Simulation summary

We ran r²SCAN on Ni5B2 (C2/c) and found that its V/N is 9.1 Å3/atom. We ran r²SCAN on Fe20Ge3B6 (Fm-3m) and found that its largest atom-resolved magnetic moment is 2.66 μ_B, its μ0M is 1.83 T, its abs(P(EF)) is 58 % and its energy of the lowest non-ferromagnetic order relative to the ferromagnetic state is 131 meV per magnetic atom. When FeCoSi2 (1 0 1) (P21) is calculated with r²SCAN, the E_vac − EF is 4.99 eV. When ScGe (0 1 0) (Cmcm) is calculated with r²SCAN, the ΔE_ads of undissociated H2 at the r²SCAN level is -0.22 eV. When NaSrPaZrO6 (P21) is calculated with r²SCAN, the bulk elastic modulus is 115 GPa. We ran r2SCAN+rVV10 on TlDy4In3Se8 (R-3m) and found that its G-modulus is 26 GPa and its Young's modulus of elasticity is 66 GPa. We ran HSE on Ta2Te2O11 (C2/c) and found that its V/N is 11.8 Å3/atom. We ran r2SCAN+rVV10 on Rb2NaLiCa4I12 (C2/m) and found that its enthalpy of formation is -1.72 eV atom⁻¹. We ran r²SCAN on WRu6Si (30-31) (P-6m2) and found that its specific surface energy is 2.66 J m⁻². When substitutional S on the Cl site in CsHgCl3 (P32) is calculated with r2SCAN+rVV10, against HSE06's band edges, the depth ΔE of the deepest defect level from the closer of Ec and Ev is 1.09 eV, the donor transition level below the conduction band minimum is 1.09 eV and the depth of the impurity acceptor level above the top of the valence band is 1.09 eV. When GeTa13Mo7Se39 (Pm) is calculated with r²SCAN, the largest atom-resolved magnetic moment is 0.42 μ_B, the μ0M is 0.00 T and the energy of the lowest non-ferromagnetic order relative to the ferromagnetic state is -10 meV per magnetic atom. When Sc3Ti4WTc4Ru4 (Fm-3m) is calculated with r²SCAN, the magnetic moment is 0.00 μ_B/atom. When Pb3Ge2Se6 (R-3c) is calculated with r²SCAN, the G-modulus is 8 GPa and the Young's modulus of elasticity is 22 GPa. When Ag16FeAl7B8O32 (I-4) is calculated with r²SCAN (remark: the magnetic order is undecided), the magnetic moment is 0.08 μ_B/atom. When the (0001) surface plane of ikunolite (Bi4S3) is calculated with r²SCAN, the ΔE_ads of undissociated H2O at the r²SCAN level is -0.17 eV. We ran r2SCAN+rVV10 on Ge5Se6 (C2/m) and found that its enthalpy of formation is -0.17 eV atom⁻¹.